Simulation summary

Calculations on GeP₄Si₂ in Imma with optB86b-vdW (remark: doubtful: it includes the strain energy of another functional's geometry) yield an energy of mixing from Ge3P4 and Si3P4 in the Fd-3m structure of 23.01 meV/atom.